Task: estimate the r²SCAN result for a periodically ordered alloy containing 1 N_P per 8 P lattice sites in InP (F-43m) (neutral In8P7N supercell, space group F-43m, uniaxial tension along [111], all other stress components relaxed) (remark: past the peak, where the crystal may have given way).
Answer: transverse strain along [1-10] at 10.3% tensile strain -1.3 %

Task: estimate the r²SCAN result for TiB2 (P6/mmm) (AlB2-type phase, stretched in the [0001] direction under uniaxial stress conditions).
Answer: lateral strain normal to both the tensile axis and [2-1-10] at 15% elongation -1.3 %, lateral strain normal to both the tensile axis and [2-1-10] at 17.5% elongation -1.5 %, lateral strain normal to both the tensile axis and [2-1-10] at 20% elongation -1.6 %, lateral strain normal to both the tensile axis and [2-1-10] at 22.5% elongation -1.8 % and lateral strain normal to both the tensile axis and [2-1-10] at 25% elongation -1.8 %

Task: estimate the r²SCAN result for SiO2 (P3121) (α-quartz type, under purely uniaxial tensile stress along [2-1-10]) (remark: past the first instability in r2SCAN).
Answer: transverse strain along [01-10] at 27.5% tensile strain -0.8 %

Task: estimate the r²SCAN result for Ru (Fm-3m) (tensile axis ∥ [221], all other σij = 0) (remark: past the first instability in r2SCAN).
Answer: lateral strain normal to both the tensile axis and [1-10] at 17.5% elongation -6.6 %

Task: estimate the r²SCAN result for a periodically ordered alloy containing 1 Pb_W per 16 W lattice sites in W (Im-3m) (neutral W15Pb supercell, space group Pm-3m, uniaxial tension along [100], transverse stresses relaxed).
Answer: transverse strain along [010] at 1% tensile strain -0.3 %, transverse strain along [010] at 2.5% tensile strain -0.8 %, transverse strain along [010] at 5% tensile strain -1.5 %, transverse strain along [010] at 7.5% tensile strain -2.3 %, transverse strain along [010] at 10% tensile strain -3.1 % and transverse strain along [010] at 12.5% tensile strain -4.0 %

Q: What does GGA-PBEsol give for Co (P63/mmc) (uniaxial tension along [0001] superimposed on a constant hydrostatic pressure of 4 GPa, other stress components relaxed, stress and strain relative to the hydrostatic state)?
A: The lateral strain normal to both the tensile axis and [2-1-10] at 1% elongation is -0.2 %, the lateral strain normal to both the tensile axis and [2-1-10] at 2.5% elongation is -0.5 %, the lateral strain normal to both the tensile axis and [2-1-10] at 5% elongation is -1.0 %, the lateral strain normal to both the tensile axis and [2-1-10] at 7.5% elongation is -1.4 % and the lateral strain normal to both the tensile axis and [2-1-10] at 10% elongation is -1.7 %.

Task: estimate the r2SCAN+rVV10 result for WS2 (P63/mmc) (2H polytype, in tension along [2-1-10], other stresses relaxed) (remark: the structure may change to another form before the highest stress).
Answer: transverse strain along [0001] at 15.3% tensile strain -2.9 %, transverse strain along [0001] at 15.6% tensile strain -3.0 %, transverse strain along [0001] at 15.9% tensile strain -3.1 %, transverse strain along [0001] at 16.2% tensile strain -4.2 %, transverse strain along [0001] at 16.6% tensile strain -4.2 % and transverse strain along [0001] at 16.9% tensile strain -4.8 %